Computed values

1. isolated Mg⁰–Zn⁰ atom pair, unrestricted formalism, lowest electronic state obtained: scalar-relativistic LDA (remark: unlike r2SCAN's) number of excess majority-spin electrons at a distance of 1.6 Å 0.00
2. isolated Rb⁰–Au⁰ atom pair, unrestricted formalism, lowest electronic state obtained: scalar-relativistic CCSD(T) (remark: unlike r2SCAN's) number of excess majority-spin electrons at a distance of 0.6 Å 0.00, number of excess majority-spin electrons at a distance of 0.7 Å 0.00
3. isolated N⁰–Nb⁰ atom pair, unrestricted formalism, lowest electronic state obtained: scalar-relativistic r2SCAN number of excess majority-spin electrons at a distance of 1.3 Å 2, number of excess majority-spin electrons at a distance of 1.4 Å 2, number of excess majority-spin electrons at a distance of 1.5 Å 2
4. isolated Rh⁰–Ag⁰ atom pair, unrestricted formalism, lowest electronic state obtained: scalar-relativistic r2SCAN number of excess majority-spin electrons at a distance of 0.35 Å 4, number of excess majority-spin electrons at a distance of 0.4 Å 4, number of excess majority-spin electrons at a distance of 0.45 Å 6, number of excess majority-spin electrons at a distance of 0.5 Å 4, number of excess majority-spin electrons at a distance of 0.7 Å 0.00, number of excess majority-spin electrons at a distance of 0.8 Å 2
5. isolated Li⁰–N⁰ atom pair, unrestricted formalism, lowest electronic state obtained: scalar-relativistic MP2 (remark: unlike r2SCAN's) number of excess majority-spin electrons at a distance of 1.1 Å 0.00
6. isolated Ne⁰–I⁰ atom pair, unrestricted formalism, lowest electronic state obtained: scalar-relativistic r2SCAN number of excess majority-spin electrons at a distance of 0.2 Å 3, number of excess majority-spin electrons at a distance of 0.25 Å 3, number of excess majority-spin electrons at a distance of 0.3 Å 1, number of excess majority-spin electrons at a distance of 0.35 Å 1, number of excess majority-spin electrons at a distance of 0.4 Å 1, number of excess majority-spin electrons at a distance of 0.45 Å 1
7. isolated Ga⁰–Pt⁰ atom pair, unrestricted formalism, lowest electronic state obtained: scalar-relativistic r2SCAN number of excess majority-spin electrons at a distance of 0.8 Å 1, number of excess majority-spin electrons at a distance of 0.9 Å 1, number of excess majority-spin electrons at a distance of 1 Å 1, number of excess majority-spin electrons at a distance of 1.1 Å 1, number of excess majority-spin electrons at a distance of 1.2 Å 1, number of excess majority-spin electrons at a distance of 1.3 Å 1
8. isolated Ca⁰–Mn⁰ atom pair, unrestricted formalism, lowest electronic state obtained: scalar-relativistic MP2 (remark: less sure, as one determinant describes the pair poorly; unlike r2SCAN's) number of excess majority-spin electrons at a distance of 2 Å 5, number of excess majority-spin electrons at a distance of 2.2 Å 5, number of excess majority-spin electrons at a distance of 2.4 Å 7, number of excess majority-spin electrons at a distance of 2.6 Å 7
9. an isolated pair of neutral Al and Y atoms, lowest electronic state found, spin-unrestricted: scalar-relativistic r2SCAN number of excess majority-spin electrons at a distance of 1.8 Å 0.00, number of excess majority-spin electrons at a distance of 2 Å 2, number of excess majority-spin electrons at a distance of 2.2 Å 2
10. isolated C⁰–Ar⁰ atom pair, unrestricted formalism, lowest electronic state obtained: scalar-relativistic ωB97M-V (remark: unlike r2SCAN's) number of excess majority-spin electrons at a distance of 0.1 Å 2
11. an isolated pair of neutral Se and Hg atoms, lowest electronic state found, spin-unrestricted: scalar-relativistic r2SCAN number of excess majority-spin electrons at a distance of 1.1 Å 0.00, number of excess majority-spin electrons at a distance of 1.2 Å 0.00, number of excess majority-spin electrons at a distance of 1.3 Å 0.00, number of excess majority-spin electrons at a distance of 1.4 Å 0.00, number of excess majority-spin electrons at a distance of 1.5 Å 0.00, number of excess majority-spin electrons at a distance of 1.6 Å 0.00
12. isolated Ni⁰–Te⁰ atom pair, unrestricted formalism, lowest electronic state obtained: scalar-relativistic r2SCAN (remark: spin-contaminated, so the true ground state's may differ) number of excess majority-spin electrons at a distance of 0.35 Å 0.00